Crystal  System  Method  Remark  Result
amorphous InGaZnO4 cooled from the melt at 3 K/ps  O atom (bonded to 1 In, 1 Ga and 2 Zn; 3.30 Å from the defect) at an O vacancy holding two H (charge +2; as one H on metal and a hydroxyl; the missing O was bonded to 2 In and 1 Ga; nearest metals Ga at 1.9 Å, In at 2.0 Å, In at 2.3 Å, Ga at 3.3 Å and Zn at 3.6 Å)  LAK on r2SCAN geometries  such values missed their lab check; a learned potential made the glass  quadrupole coupling C_Q of ¹⁷O -2.23 MHz
α-quartz SiO2  C_i, net spin 1 μB at charge -1 and 0 μB at charge -2  HSE06 + one-dimensional multiphonon theory  the repulsion is overstated; depends on where the coupling is taken; such values missed their lab check badly, and real capture can be far faster  direct multiphonon capture cross-section at 300 K (electron capture at charge -1) 6.2e-21 cm²; direct multiphonon capture cross-section at 150 K (electron capture at charge -1) 2.6e-22 cm²; direct multiphonon capture cross-section at 450 K (electron capture at charge -1) 2.7e-20 cm²; direct multiphonon capture coefficient at 300 K (electron capture at charge -1) 1e-13 cm³/s; activation energy of the capture cross-section near 300 K (electron capture at charge -1) 0.10 eV
amorphous In-Ga-Zn-O (In:Ga:Zn = 1:1:4)  O atom (bonded to 3 In and 1 Ga; 2.83 Å from the defect) at an O vacancy (charge +2; the missing O was bonded to 1 In and 3 Zn; nearest metals Zn at 2.4 Å, Zn at 2.4 Å, Zn at 2.4 Å, In at 2.6 Å and Zn at 3.1 Å)  HSE06 on r2SCAN geometries  such values missed their lab check; a learned potential made the glass; includes a lasting rearrangement of the glass  quadrupole coupling C_Q of ¹⁷O 2.55 MHz
bare Ru(0001)  C6H6 adsorbed, 1.01 nm² cell  transition-state theory on optB88-vdW//r2SCAN+rVV10  not checked against measurements  Arrhenius activation energy of molecular desorption (250 °C) 2.13 eV; log10 of the rate constant of molecular desorption in s⁻¹ (150 °C) -8.5; log10 of the rate constant of molecular desorption in s⁻¹ (250 °C) -3.6; log10 of the rate constant of molecular desorption in s⁻¹ (350 °C) -0.4; log10 of the rate constant of molecular desorption in s⁻¹ (450 °C) 2.0
anatase-type TiO2 with a clean exposed (101) plane  ordered monolayer of the carboxylic acid C3H6O2 (R-COOH → RCOO* + H*, R = ethyl, H* on a surface anion)  optB88-vdW on rev-vdW-DF2 geometries  this kind of calculation missed its lab check; at one density or more, protons moved, so the layer isn't quite the equation's product  packing density with the lowest energy per molecule (out of 2.58, 3.45 and 5.17) 3.45 molecules/nm²
amorphous HfO2 with 6.7 OH per nm²  reaction OH* + AcOH → OAc* + H2O (AcOH = acetic acid), 1.19 nm² cell  optB88-vdW//r2SCAN+rVV10  not checked against measurements; one patch of a glass that a learned potential made  reaction energy (from the separated reactants to the adsorbed products) -1.09 eV; reaction energy (from the separated reactants to the separated products) -0.63 eV; desorption energy of the gaseous product 0.46 eV
indium interstitial in amorphous hydrogenated silicon, 10 at.% hydrogen  charge +1, mean over cells  r2SCAN  not checked against measurements; a learned potential made the glass; a lower path may be missing; a saddle is unconfirmed; may be too low, as a lower state was found  barrier to migrate 10 Å from its lowest site 2.67 eV
slab of Si(110) whose top-layer atoms are each capped with one H  etch step (*Si)(*SiH)2SiH + HF(g) + H2O(g) → (*SiH)2SiHF + *SiH + H2O(g) (HF breaking the Si-Si back bond, with H2O as the proton's relay), 1.25 nm² cell  HSE06-D3(BJ)//r2SCAN+rVV10  not checked against measurements  co-adsorption energy of both molecules before reaction (negative if bound) -0.65 eV; reaction energy (from the separated reactants to the separated products) -0.42 eV; reaction energy (from the separated reactants to the separated products, at the best site found) -0.50 eV; reaction energy (from the separated reactants to the adsorbed products, before desorption) -0.63 eV; desorption energy of the gaseous product 0.21 eV